First-principles data

Compound; Space group; System; Functional; Remark; Result
MgHgSi2P4; I-4; -; r²SCAN; -; "G_H 41.93 GPa; Young's modulus (Voigt–Reuss–Hill average) 107.7 GPa; c11 126.3 GPa; c12 60.29 GPa; c13 66.37 GPa"
Ba2CoSn; R3m; -; PET-OMat-S (machine-learned potential); -; "c11 34.09 GPa; c12 19.74 GPa; c13 -0.46 GPa; c33 -2.12 GPa; c44 -0.79 GPa"
LiNiP; P4/nmm; -; r²SCAN; -; room-temperature resistivity 35.6 μΩ-cm
In2SnF4; I4/mmm; at the lattice parameters of In2PbF4; rVV10; without LO-TO splitting; top zone-centre optical mode 310 1/cm
PdPtAuCu2; Cm; under an applied pressure of 5 GPa; PET-OMat-S (machine-learned potential); -; softest optical mode frequency at q = 0 (negative if unstable) 96.61 1/cm
YZnAsO; P4/nmm; -; PET-MAD-S 1.6 (machine-learned potential); -; atomic volume 17.3 Å³/atom
Cd2Au3Si; R-3m; at the lattice parameters of Cd2Ni3Si; PBEsol; -; N(E) within ~0.2 eV of E_F 0.173 states/eV per atom
NaGaAs; C2/m; shear strain of +2.25% between the [001] and [010] directions; PET-MAD-S 1.6 (machine-learned potential); -; softest optical mode frequency at q = 0 (negative if unstable) 84.03 1/cm